{"compound": "4H-SiC", "system": "Cl dopant on a C site complexed with a P dopant on a C site, most stable configuration of each charge state", "method": "DFT (r2SCAN)", "remark": "not checked against measurements", "lowest principal value of the elastic dipole (positive if it expands the crystal) (charge -1, Fermi level at the valence band top) [eV]": 35.1, "middle principal value of the elastic dipole (positive if it expands the crystal) (charge -1, Fermi level at the valence band top) [eV]": 36.7, "highest principal value of the elastic dipole (positive if it expands the crystal) (charge -1, Fermi level at the valence band top) [eV]": 43.6}
{"compound": "amorphous In-Ga-Zn oxide (In:Ga:Zn = 3:1:1)", "system": "O atom (bonded to 2 In, 1 Ga and 1 Zn; 2.64 Å from the defect) at an O vacancy with one H 2.9 Å away (charge -1; as H on metal; the missing O was bonded to 2 In, 1 Ga and 1 Zn; the metals nearest to the vacant site are In at 1.4 Å, Ga at 1.7 Å, In at 2.5 Å, Zn at 2.5 Å and In at 3.6 Å)", "method": "HSE06 on r2SCAN geometries", "remark": "such values missed their lab check; a learned potential made the glass; metals trap two of the electrons, and in HSE06 such forms are almost never as stable as charge +1", "quadrupole coupling C_Q of ¹⁷O [MHz]": -3.12}
{"compound": "near-interface V_Ga for Si3N4 on polar-face Al0.25Ga0.75N", "system": "interface 1, metal-polar (0001) surface of Al0.25Ga0.75N adjoining Si3N4: site 5.8 Å within Al0.25Ga0.75N, bonded to 4 N", "method": "DFT (r2SCAN)", "remark": "one site in one model; one charge is only metastable; a broken-symmetry spin state; the same calculation in HSE06 missed its lab check", "transition level above valence band of Al0.25Ga0.75N (+1/0) [eV]": -0.63}
{"compound": "Mg at the (21-31) twin boundary in hcp Ru", "system": "ground-state solute position, one solute per 0.93 nm² of boundary", "method": "DFT (r2SCAN)", "shortest Mg-Ru distance from the solute [Å]": 2.63, "Bader charge of the Mg solute [e]": 1.59, "Voronoi volume of the Mg solute [Å³]": 15.7}
{"compound": "zinc-blende Si0.5Ge0.5", "space_group": "F-43m", "system": "Co interstitial defect, an ordered alloy, charge 0, spin 3/2, about Td symmetry, nucleus: Si with 4 Ge at 2.40 Å, 4.61 Å from the atom with the most spin, mean of 12 alike", "method": "PBEsol on HSE06 geometries", "remark": "not a gapped ground state in this method", "net spin on the atom (in its Voronoi cell) [electrons]": 0.024}
{"compound": "InAlP2 in the P-4m2 structure with 3.12% substitution of Al by Sn (3.4×10²⁰ cm⁻³)", "system": "ordered alloy, neutral dopants in a periodic supercell, undoped r2SCAN lattice parameters", "method": "DFT (r2SCAN)", "remark": "not checked against measurements", "mean linear lattice strain if the cell were freed [%]": 0.175, "lattice strain along c if the cell were freed [%]": 0.129, "lattice strain perpendicular to c if the cell were freed [%]": 0.197, "linear lattice strain per dopant density [Å³]": 5.14, "calculated change in the band gap from the dopants' lattice strain alone [eV]": 0.011}
{"compound": "P on Si's site with added H near the interface of nitrided SiO2 on the polar faces of 4H-SiC", "system": "4H-SiC (0001) Si-face/SiO2 after nitridation, interface 1, 5.8 Å into the 4H-SiC", "method": "hybrid DFT (HSE06)", "remark": "one site in one model; not checked against measurements", "passivation reaction energy (negative if exothermic) exchanging atoms with H2 molecules (Fermi level at mid-gap of 4H-SiC) [eV]": 2.13}
{"compound": "clean Pt(111)", "system": "band of the symmetric Mo-Cl stretch of Cl bonded to Mo (one mode per cell) at the reacting site after the step MoO2Cl2 → MoOCl2* + O*, in-plane cell area of 1.1 nm²", "method": "r2SCAN+rVV10", "remark": "not checked against measurements; the product may have lower forms", "infrared intensity (per cell, field normal to the surface) [km/mol]": 21}